First-principles data

* InGaZnO4 (P2/m), W on In's site next to a vacancy of In, Ga and Zn ordered in rows, charge +2, spin 1, on the In site with 6 O at a mean 2.19 Å and the In site with 6 O at a mean 2.19 Å, about C2 symmetry, nucleus: In with 6 O at 2.13 to 2.21 Å, 2.19 Å from the atom with the most spin: PBEsol on HSE06 geometries (remark: the isotropic part lacks core polarization) isotropic ¹¹⁵In hyperfine coupling a -95.6 MHz, axial ¹¹⁵In hyperfine coupling b (A∥ = a + 2b) 0.79 MHz
* Si(100)-(2×1), with one OH and one H on each dimer, and every OH on the same side of the row, butanethiol adsorbed, 1.18 nm² cell: optB88-vdW//r2SCAN+rVV10 (remark: not checked against measurements) molecular adsorption energy (negative if bound) -0.78 eV
* α-cristobalite SiO2 cut along the (101) plane and hydroxylated to 4.9 Q³ Si–OH groups per nm², etch step (*CH2)SiF2(CH3) + H2O(g) → *CH3 + SiF2(CH3)(OH)(g) (H2O breaking the last Si-C back bond), 1.63 nm² surface cell: HSE06-D3(BJ)//r2SCAN+rVV10 lowest unoccupied level of the slab (after the step, with any gaseous product gone, relative to vacuum) -1.32 eV
* the reaction CH3NCH* → CH3N* + CH* on Al-terminated Al3Ti(110): harmonic transition-state theory on r2SCAN+rVV10//rev-vdW-DF2 (remark: the same calculation in rev-vdW-DF2 missed its lab check on barriers) log10 of the forward rate constant in s⁻¹ (200 °C) 8.3, log10 of the forward rate constant in s⁻¹ (300 °C) 9.2, log10 of the forward rate constant in s⁻¹ (400 °C) 9.8, log10 of the backward rate constant in s⁻¹ (300 °C, per site at unit coverages) -1.3
* gaseous AlH2(SiMe3), name: dihydrido(trimethylsilyl)aluminium: ωB97M-V without VV10//ωB97X-D3(BJ) (remark: not checked against measurements) mean static electronic polarizability 15.0 Å³
* In2O3 in the Ia-3 structure with 2.08% substitution of O by H (9.5×10²⁰ cm⁻³), periodically doped with neutral impurities, r2SCAN cell parameters from before doping, excluding SOC: LAK on r2SCAN geometries (remark: the same calculation in HSE06 missed its lab check) theoretical change in the band gap (undoped host with as many electrons in jellium) -0.006 eV, rise of the absorption edge (undoped host with as many electrons in jellium) 1.180 eV, optical effective mass (undoped host with as many electrons in jellium) 0.392 m_e, unscreened plasma energy (undoped host with as many electrons in jellium) 1.83 eV
* elementary step CH3CO* + * → CH3C* + O* on Ru(0001): RPBE//rev-vdW-DF2 (remark: not checked against measurements) reaction energy (each species adsorbed separately) -0.98 eV
* a-HfO2 with a surface OH coverage of 6.7 per nm², reaction GaMe3 → GaMe2* + Me* (GaMe3 = trimethylgallium), 1.19 nm² supercell, gas pressure 10 Pa: transition-state theory on r2SCAN+rVV10 (remark: this method missed its lab check on sticking probabilities; one patch of a glass that a learned potential made; with estimated vibrations) log10 of the prefactor of the reaction from the adsorbed state in s⁻¹ (250 °C) 12.1, log10 of the rate constant of the reaction from the adsorbed state in s⁻¹ (250 °C) 5.5
* dissociation step *IrH(PF3)3 → *IrH(PF3)2 + *PF3 on the (110) facet of IrAl terminated by both Al and Ir: harmonic transition-state theory on optB88-vdW//rev-vdW-DF2 (remark: the same calculation in rev-vdW-DF2 missed its lab check on barriers; the barrier may be too low, as DFT didn't follow the whole path) log10 of the forward rate constant in s⁻¹ (200 °C) 5.9, log10 of the forward rate constant in s⁻¹ (300 °C) 7.3, log10 of the forward rate constant in s⁻¹ (400 °C) 8.2, log10 of the backward rate constant in s⁻¹ (300 °C, per site at unit coverages) 0.3
* beta-Ga2O3, O–O defect pair (O_i–O_i), ground-state structure at each charge state q: DD-r2SCAN (remark: not checked against measurements) transition level above valence band (0/-2) 3.57 eV, pressure coefficient of the transition level's height above the valence band (0/-2) -8 meV/GPa, pressure coefficient of the transition level's depth below the conduction band (0/-2) 53 meV/GPa
* amorphous Si3N4 with 4.3 NH2 and 4.3 NH per nm², reaction BuCCH → C6H9* + H* (by C-H scission, opening one of the surface's Si-N bonds; BuCCH = 1-hexyne), 1.16 nm² cell, gas at 10 Pa: transition-state theory on r2SCAN+rVV10 (remark: this method missed its lab check on sticking probabilities; its edge-sharing tetrahedra may be unusually reactive; one patch of a glass that a learned potential made; the product can fall back, so it assumes a further step that takes 1 s; the slab has a lower form) log10 of the net rate per site in s⁻¹, ignoring competing reactions (150 °C) -11.9, log10 of the net rate per site in s⁻¹, ignoring competing reactions (250 °C) -9.9, log10 of the net rate per site in s⁻¹, ignoring competing reactions (350 °C) -10.0, log10 of the net rate per site in s⁻¹, ignoring competing reactions (450 °C) -10.4
* the gas-phase dissociative electron attachment e⁻ + AlCl3(PH3) → AlCl2(PH3) + Cl⁻: ωB97M-V//ωB97X-D3(BJ) (remark: not checked against measurements) thermochemical threshold energy at 0 K 1.70 eV
* Ti in place of one N atom 0.8 Å below the N-terminated ε-TaN(10-11) surface, Ti shifts off the site during geometry optimization: BEEF-vdW on rescaled rev-vdW-DF2 geometries (remark: the same calculation in rev-vdW-DF2 missed its lab check on pure metals) substitution energy (Ti taken from solid Ti, N returned to gaseous NH3 minus 3/2 H2) 1.84 eV
* a single Zr adatom on graphene: rev-vdW-DF2 (remark: the same calculation in r2SCAN+rVV10 missed its lab check on metal adatoms) adsorption energy from the free atom (negative if bound) -2.157 eV
* dissociative electron attachment to gas-phase Ge2H6 yielding H⁻ and GeH2(GeH3): B2GP-PLYP-D3(BJ)//ωB97X-D3(BJ) (remark: not checked against measurements) thermochemical threshold energy at 0 K 2.91 eV
* beryllium- and zirconium-codoped wurtzite GaN, with 8.33% and 8.33% of cation sites occupied, respectively, no applied stress, one SQS realization with cell contents Ga40Be4Zr4N48, uniformly poled (one domain): GGA-PBEsol (remark: not checked against measurements) piezoelectric constant e33 1.01 C/m², piezoelectric constant e31 -0.44 C/m², piezoelectric constant e15 -0.28 C/m², piezoelectric constant e31,f of a clamped film -0.77 C/m²
* Al–Br bond cleavage in adsorbed AlBr on Mo(321), leaving Al* and Br*: rev-vdW-DF2 (remark: this method puts whole depositions too far uphill) reaction energy (each species adsorbed separately) -0.43 eV
* freestanding ZrO2 membrane with (011) faces and 8 cation layers, derived from the antipolar orthorhombic Pbca polymorph, reference cell for hkl: 10.1 × 5.3 × 5.1 Å, adsorbate loading per face: 3 H2O per 74 Å²: LDA on r2SCAN+rVV10 geometries (remark: the same calculation in r2SCAN+rVV10 missed its lab check) surface energy (mean of both faces, relative to the crystal and free H2O at 0 K) 0.49 J/m², energy change from the bare film (per H2O taken up, negative if favorable) -2.142 eV
* B-Nb2O5 (C2/c, #15), Mo interstitial (Mo_i): HSE (remark: a lower state may be missing; the guest may have taken a host atom's site; an unsure finite-size correction; this method missed its lab check on levels) zero phonon line (electron capture at charge +6) 2.38 eV, relaxation energy (electron capture at charge +6) 1.16 eV, emission peak if radiative (electron capture at charge +6) 1.22 eV, emission width at 300 K (electron capture at charge +6) 0.72 eV
* HCl-adsorbed anatase TiO2(101) (0.9 HCl/nm², initially bare), 1.16 nm² surface cell: r2SCAN+rVV10 mean Bader charge (added H bonded to 1 O) 0.63 e, mean H-O bond length (added H bonded to 1 O) 0.974 Å
* 4H-SiC, Pt on the Si site (PtSi), 4H polytype, Si(h) site, q = +2, no phonon-carrier scattering, defect concentration 1×10²⁰ cm⁻³, T = 300 K, RTA: HSE06 (partly with r2SCAN force constants) + T-matrix and Boltzmann transport (remark: the same calculation in r2SCAN missed its lab check on dopants that give free carriers; the defect's scattering is probably a little low; from a small supercell, whose images affect the defect strongly) phonon frequency (below which 50% of the heat is carried) 6.1 THz, phonon mean free path (below which 50% of the heat is carried) 98 nm
* reaction Rh(acac)(CO)2* → Rh(acac)(CO)* + CO* on Si-terminated MnP-type RhSi(011) (axes b < a < c), acac: acetylacetonate: optB88-vdW//rev-vdW-DF2 (remark: this method puts whole depositions too far uphill) reaction energy (each species adsorbed separately) -0.33 eV
* CCl2⁺ + Br dissociation pathway of isolated CCl2Br⁺: ωB97M-V//ωB97X-D3(BJ) (remark: not checked against measurements) dissociation energy at 0 K 3.37 eV
* tetragonal As4 Ta5 (I4/m, #87), r2SCAN-optimized geometry: r2SCAN + Boltzmann transport with a constant mean free path (remark: not checked against measurements) transverse orbital magnetoresistance Δρ/ρ (averaged over three axes, with field times mean free path at 100 T nm) 2.9 %, transverse orbital magnetoresistance Δρ/ρ (averaged over three axes, with field times mean free path at 1000 T nm) 67 %, longitudinal orbital magnetoresistance Δρ/ρ (averaged over three axes, with field times mean free path at 100 T nm) 2.0 %, longitudinal orbital magnetoresistance Δρ/ρ (averaged over three axes, with field times mean free path at 1000 T nm) 44 %
* bare α-Al2O3(0001), recoil ejection of Al from the surface, one trajectory with 25.2 eV imparted along the outward normal to Al lying 1.01 Å below the uppermost atom and held to the surface by 6 Al-O bonds, 1.37 nm² surface cell at 0 K: r2SCAN molecular dynamics magnetic moment within the Al's atomic spheres (at 89.08 fs) 0.06 μB
* gaseous InCl2(NC4H8), name: dichloro(pyrrolidino)indium: r2SCAN-D4//ωB97X-D3(BJ) (remark: not checked against measurements; the ion is at best metastable) adiabatic ionization energy 7.50 eV
* bare TiN (100) substrate, N atom (bonded to 2 H and N, and to Ti of the surface; one of 2 alike) of intact adsorbed N2H4, θ = 0.86 nm⁻²: r2SCAN+rVV10 bond length N-H 1.02 Å, bond length N-N 1.45 Å, bond length N-Ti (to the surface) 2.43 Å, height above the adsorbate-free surface's top heavy atom 2.2 Å